* MgCdZn2O4 (magnesium cadmium zinc oxide) (I-4m2, No. 119), (100) slab, 8.8 Å film: HSEsol computed minimum direct band gap 2.524 eV